Simulation summary

compound; symmetry; system; theory; remark; E_form [eV]
WMoS2Te2; P-6m2, hexagonal; neutral vacant S site, vs. pure elements, 24 atoms/cell; r²SCAN+D3(BJ); doubtful: it includes the strain energy of another functional's geometry; 4.1
Al5P4As; Cm, monoclinic; neutral P-on-Al antisite (next to 2 As and 2 P), vs. pure elements, 30 atoms/cell; SCAN; doubtful: it includes the strain energy of another functional's geometry; 3.3
titanium indium carbide (Ti2InC); P63/mmc, hexagonal; neutral Ti-on-In antisite, vs. pure elements, 32 atoms/cell; LDA; -; 1.4
intermetallic Mg5In; P-62m, hexagonal; neutral In-on-Mg antisite (next to 2 In and 10 Mg), supercell size: 36 atoms, chemical potential limit: Mg-rich; PET-OMAD-S (machine-learned potential); -; 0.1
HfSiO4; F-43m, cubic; neutral vacant O site, vs. pure elements, 24 atoms/cell; MACE-MPA-0 (machine-learned potential); -; 5.8
Pt2Al3; P-3m1; neutral Pt-on-Al antisite (11-fold site), under -0.8% of biaxial strain in the (0001) plane, 45-atom cell, Al-rich; RPBE; doubtful: it includes the strain energy of another functional's geometry; 4.0
tetragonal BaTiO3; P4mm; neutral Ba vacancy, 40-atom cell, from the pure elements; PET-OMat-S (machine-learned potential); -; 7.9
W2SSe3; Pmn21; neutral S-on-W antisite (next to 6 Se), 24-atom cell, from the pure elements; PBE+D3(BJ); -; 4.6
TaWS2Se2; P3m1, trigonal; neutral vacant Se site (next to 3 W), vs. pure elements, 24 atoms/cell; vdW-DF-C09; doubtful: it includes the strain energy of another functional's geometry; 3.4
intermetallic Ti2VPt; Fm-3m, cubic; neutral vacant vanadium site, vs. pure elements, 32 atoms/cell; PBEsol; -; 0.6
SnGe3Si2N8; Pm; neutral N interstitial, 28-atom cell, from the pure elements; r²SCAN+D3(BJ)-ATM; -; 4.4
aluminum lead tantalum oxide (AlPb2TaO6); Pmm2, orthorhombic; neutral vacant O site (site 2 of 5), vs. pure elements, 40 atoms/cell; PBE; doubtful: it includes the strain energy of another functional's geometry; 4.8
TiNb2TaC4; P2/m; neutral Ta-on-Nb antisite (site 2 of 2), 32-atom cell, from the pure elements; r²SCAN; -; -0.1
2H-CuGaO2; P63/mmc; neutral Ga vacancy, under -1% of biaxial strain in the (0001) plane, 32-atom cell, from the pure elements; WC; -; 7.3
Hf2GeSiO8; I-4, tetragonal; neutral Si-on-Hf antisite (site 1 of 2), vs. pure elements, 24 atoms/cell; RPBE; doubtful: it includes the strain energy of another functional's geometry; 5.2
ZnAl2S4; Fd-3m; neutral Zn vacancy, 28-atom cell, from the pure elements; r²SCAN; -; 4.3